| crystal | case | functional | shortest Ta-Al distance from the solute [Å] | Voronoi volume V_V of solute Ta [Å3] |
|---|---|---|---|---|
| tantalum atom in place of scandium at the Σ5 [001](210) symmetric tilt grain boundary in L12 Al3Sc | most stable solute configuration, Γ = 1/1.12 atoms/nm² | DFT-r2SCAN | 2.75 | 17.1 |